{"compound": "AgHg2GaSe2S2", "space_group": "Cm", "method": "PET-MAD-S 1.6 (machine-learned potential)", "Voigt–Reuss–Hill shear modulus [GPa]": 12.25, "Young's modulus (Voigt–Reuss–Hill average) [GPa]": 33.41, "Poisson's ratio νH in the Hill approximation": 0.364, "polycrystalline longitudinal sound velocity [km/s]": 2.973, "isotropic aggregate VS [km/s]": 1.373, "θD^el [K]": 156.3}
{"compound": "rhombohedral barium titanate", "system": "at 10 GPa", "method": "r²SCAN", "Voigt–Reuss–Hill shear modulus [GPa]": 137.1, "Young's modulus (Voigt–Reuss–Hill average) [GPa]": 341.5, "Poisson's ratio νH in the Hill approximation": 0.246, "polycrystalline longitudinal sound velocity [km/s]": 7.989, "isotropic aggregate VS [km/s]": 4.639, "θD^el [K]": 666.5, "observed": "BaTiO3 (P4mm) at ambient pressure: Young's modulus 110 GPa (ceramic, poled), longitudinal speed of sound 5.5 km/s, transverse speed of sound 2.9 km/s; BaTiO3 (tetragonal, P4mm) at ambient pressure: shear modulus 67 GPa (polycrystal, 293 K, isotropic average from single-crystal data), Poisson's ratio 0.332 (293 K, polycrystal average from single-crystal data)"}
{"compound": "Ca2MgNAs", "space_group": "P4/mmm", "method": "optPBE-vdW", "Voigt–Reuss–Hill shear modulus [GPa]": 56.55, "Young's modulus (Voigt–Reuss–Hill average) [GPa]": 133.0, "elastic stiffness constant C11 [GPa]": 145.4, "elastic stiffness constant C12 [GPa]": 18.13, "elastic stiffness constant C13 [GPa]": 33.53, "elastic stiffness constant C33 [GPa]": 155.7}
{"compound": "KNaLi2Be4Sb2P2", "space_group": "Cm", "method": "GGA-PBEsol", "Voigt–Reuss–Hill shear modulus [GPa]": 26.34, "Young's modulus (Voigt–Reuss–Hill average) [GPa]": 65.84, "highest Γ-point phonon frequency of the simulation cell [cm-1]": 613.9, "Poisson's ratio νH in the Hill approximation": 0.250, "polycrystalline longitudinal sound velocity [km/s]": 4.991, "isotropic aggregate VS [km/s]": 2.882}